FePTe (space group P21/c); hybrid DFT (HSE06); calculated lowest direct band-gap energy E<sub>dir</sub>: 1.851 eV
CaIrNiP2 (space group I-4m2); PET-OMat-S (machine-learned potential); bulk modulus: 121 GPa